In1 P1 Te1 Zn1 (R3m, #160) by r2SCAN+rVV10 -> formation energy from the elements -0.44 eV per atom
Al3 Ca2 Mg7 P9 (P63, #173) by r2SCAN meta-GGA -> formation energy from the elements -0.84 eV per atom
LuFe4P2 (P42/mnm) by r2SCAN meta-GGA -> formation energy from the elements -0.63 eV per atom
Cu1 V1 (Cmmm, #65) by r2SCAN meta-GGA -> formation energy from the elements 0.02 eV per atom
Cu4O2(SeO4)F2 (C2) by r2SCAN+U -> formation energy from the elements -0.94 eV per atom
CsRa4B3N6 (Im-3m) by r2SCAN meta-GGA -> formation energy from the elements -0.95 eV per atom
Cr3 Cu1 Pt1 Te4 (P3m1, #156) by r2SCAN meta-GGA -> formation energy from the elements -0.19 eV per atom
Be1 Ge5 Mn6 Nb6 (P-62m, #189) by r2SCAN+rVV10 -> formation energy from the elements -0.43 eV per atom
ErMn2 (P63/mmc) by r2SCAN meta-GGA -> formation energy from the elements -0.11 eV per atom
Al3 C2 Zr5 (P21/m, #11) by r2SCAN meta-GGA -> formation energy from the elements -0.71 eV per atom
Bi2 Se5 Si1 (P21/c, #14) by r2SCAN+rVV10 -> formation energy from the elements -0.43 eV per atom
Bi6RuO12 (P-1) by r2SCAN meta-GGA -> formation energy from the elements -1.21 eV per atom
Sr5Sn2Ge (P4/mbm) by r2SCAN meta-GGA -> formation energy from the elements -0.74 eV per atom
Ca4MgPtSi2 (I4/mcm) by r2SCAN meta-GGA -> formation energy from the elements -0.64 eV per atom
LaWO5 (P21/c) by r2SCAN+rVV10 -> formation energy from the elements -2.75 eV per atom
Mn1 Te1 (P-3m1, #164) by r2SCAN+rVV10 -> formation energy from the elements -0.54 eV per atom [measured: Mn1 Te1 (P63/mmc): formation enthalpy -26.6 kcal/mol (298 K, calorimetry)]